When a substitutional aluminum impurity at the silicon site paired with a substitutional chlorine impurity at the carbon site (Al_Si–Cl_C) in 4H-silicon carbide (4H polytype, charge +1, spin 1/2, on the hexagonal site of C and the hexagonal site of Si, about Cs symmetry, nucleus: Si with 4 C at 1.88 to 1.90 Å and 1 Si at 2.62 Å, 2.62 Å from the atom with the most spin, mean of 2 alike) is calculated with r²SCAN on HSE06 geometries (remark: the isotropic part lacks core polarization), the isotropic HFCC of ²⁹Si is -22.9 MHz and the anisotropic ²⁹Si hyperfine constant b (A∥ = a + 2b) is -0.96 MHz.
We ran r²SCAN on HSE06 geometries on Au on Si's site next to S on Si's site in diamond cubic Si [Fd-3m] (charge +1, spin 1, about C3v symmetry, nucleus: Si with 3 Si at 2.33 to 2.34 Å and 1 Au at 2.40 Å, 2.4 Å from the atom with the most spin, mean of 3 alike) (remark: the ground state is unsure; the isotropic part lacks core polarization) and found that its isotropic HFCC of ²⁹Si is -50.3 MHz and its anisotropic ²⁹Si hyperfine constant b (A∥ = a + 2b) is -14.4 MHz.
When a substitutional aluminum impurity at the silicon site paired with a substitutional boron impurity at the silicon site (Al_Si–B_Si) in disilicon dinitride oxide (Si2N2O) [Cmc21] (charge 0, spin 1, about C1 symmetry, nucleus: Si with 1 O at 1.62 Å and 3 N at 1.70 to 1.77 Å, 1.77 Å from the atom with the most spin) is calculated with PBEsol on HSE06 geometries (remark: the isotropic part lacks core polarization), the isotropic HFCC of ²⁹Si is 10.4 MHz and the anisotropic ²⁹Si hyperfine constant b (A∥ = a + 2b) is 0.17 MHz.
When a substitutional carbon impurity at the silicon site paired with a potassium interstitial (C_Si–K_i) in α-quartz silicon dioxide [P3221] (charge 0, spin 1/2, about C1 symmetry, nucleus: Si with 4 O at 1.60 to 1.64 Å, 2.67 Å from the atom with the most spin) is calculated with DD-PBE0 on HSE06 geometries (remark: the isotropic part lacks core polarization), the isotropic HFCC of ²⁹Si is -12.6 MHz and the anisotropic ²⁹Si hyperfine constant b (A∥ = a + 2b) is -1.79 MHz.
We ran DD-PBE0 on HSE06 geometries on a substitutional tin impurity at the germanium site paired with a vacancy on the silicon sublattice (Sn_Ge–V_Si) in zinc-blende GeSi (an ordered alloy, charge -1, spin 1/2, about Cs symmetry, nucleus: Si with 4 Ge at 2.40 to 2.46 Å, 4.54 Å from the atom with the most spin) (remark: sensitive to the k-mesh; the isotropic part lacks core polarization) and found that its isotropic HFCC of ²⁹Si is 3.22 MHz and its anisotropic ²⁹Si hyperfine constant b (A∥ = a + 2b) is 0.68 MHz.